DFT results

- NbAl$_3$ intermetallic (space group No. 139), vacancy-mediated Ag diffusion, substituting for Al, as a complex with a vacant Al site: DFT-r2SCAN transition-state silver magnetic moment 0 μ_B, transition-state relaxation volume 5.0 Å3, minimum Ag-Al distance at the transition state 2.42 Å, minimum Ag-Nb distance at the transition state 2.73 Å